Calculated properties

[r²SCAN with semicore states] a-InGaZnO₄ at a low density of 5.53 g/cm³, O atom (bonded to 1 In and 2 Ga at 1.83 to 2.14 Å), quenched sample no. 5, free of defects (remark: such values missed their lab check; a learned potential made the glass): ¹⁷O QCC (C_Q) = 5.32 MHz